Computed values

Cu substituting for Si at the tetragonal MoSi2(110)/Ti-terminated TiN(111) coincidence interface, most stable site, solute coverage 1 atom per 0.71 nm², 4:9 coincidence cell, 0.1° rotation, TiN strained 0.9% and 0.6%
functional: DFT (r2SCAN)
remark: an idealized interface, with no sites tried inside the TiN
r_min(Cu–Si) measured from the solute: 2.46 Å
r_min(Cu–Ti) measured from the solute: 2.62 Å
r_min(Cu–Mo) measured from the solute: 2.67 Å
Bader charge on the Cu solute atom: -0.45 e
Hirshfeld spin moment of the Cu solute: 0.00 μB
Voronoi cell volume of the Cu solute: 14.0 Å³

copper substituted for nickel at the Σ11 (113)[1-10] symmetrical tilt grain boundary in fluorite-structured NiSi2, optimal segregation site, A = 0.72 nm² per solute atom
functional: DFT (r2SCAN)
r_min(Cu–Si) measured from the solute: 2.30 Å
Bader charge on the Cu solute atom: -0.56 e
Voronoi cell volume of the Cu solute: 12.8 Å³

interstitial Cu at the Σ7 (321)[-111] symmetric tilt grain boundary in diamond-cubic Si, most stable site, charge +1, one solute atom per 1.66 nm²
functional: DFT (r2SCAN)
remark: no finite-size charge correction
r_min(Cu–Si) measured from the solute: 2.37 Å
Bader charge on the Cu solute atom: 0.05 e
Voronoi cell volume of the Cu solute: 20.3 Å³

substitutional Cu on Ni sites at the (110) twin boundary of MnP-type NiSi, optimal segregation site, A = 0.68 nm² per solute atom
functional: DFT (r2SCAN)
r_min(Cu–Si) measured from the solute: 2.35 Å
r_min(Cu–Ni) measured from the solute: 2.59 Å
Bader charge on the Cu solute atom: -0.13 e
Voronoi cell volume of the Cu solute: 12.3 Å³